Al₄NiSi₂Y₂ (space group I4/mmm) by WC (remark: doubtful: it includes the strain energy of another functional's geometry) => formation energy -0.7 eV per atom